Simulation summary

HSE06 predicts that an interstitial Ir atom in wurtzite GaN (P6_3mc) (charge +2, spin 1/2, about Cs symmetry, nucleus: Ga with 4 N at 1.89 to 2.12 Å and 1 Ir at 2.54 Å, 2.54 Å from the atom with the most spin) (remark: this charge is never the stable one; the isotropic part lacks core polarization) has a gallium-69 hyperfine parameter along the principal axis of weakest coupling of -50.2 MHz, an intermediate-magnitude principal value of the ⁶⁹Ga hyperfine tensor of -54.0 MHz and a ⁶⁹Ga A-tensor eigenvalue of largest magnitude of -55.8 MHz.